* hydroxylated m-HfO2(001) at a bridging OH coverage of 7.6 nm⁻², F atom (bonded to Hf of the surface; F-surface Hf 1.97 Å) of reacted NF3 (split into NO (with O from the slab, on O) and 3 × F (on Hf)), coverage 0.95 per nm²: HSE06 ΔSCF on r²SCAN+rVV10 geometries (remark: not checked against measurements; other products may be lower) core-level F 1s binding-energy shift (relative to F bonded to N in gaseous NF3) -6.31 eV
* Mo(110) surface with a 1/2 ML (2×1) oxygen overlayer in threefold sites, F atom (bonded to 3 Mo of the surface; one of 2 alike) of reacted ClF3 (split into Cl (on Mo) and 3 × F (on Mo)), coverage 0.89 per nm²: PBEsol ΔSCF on r²SCAN+rVV10 geometries (remark: not checked against measurements; other products may be lower) core-level F 1s binding-energy shift (relative to F bonded to Cl in gaseous ClF3, a mean over 3 such atoms, after adding the adsorbate-free surface's work function) -3.40 eV
* hydroxylated m-ZrO2(-111) at a bridging OH coverage of 4.5 nm⁻², F atom (bonded to Cl) of intact adsorbed ClF3, coverage 0.75 per nm²: r²SCAN ΔSCF on r²SCAN+rVV10 geometries (remark: not checked against measurements; at best metastable, as a reacted form is lower; less sure, as electrons probably drifted into a level that the hole pulls down) core-level F 1s binding-energy shift (relative to F bonded to Cl in gaseous ClF3, 1.61 Å from its heavy neighbour) -6.13 eV, final-state (screening) part of the F 1s shift (relative to F bonded to Cl in gaseous ClF3, 1.61 Å from its heavy neighbour) -2.49 eV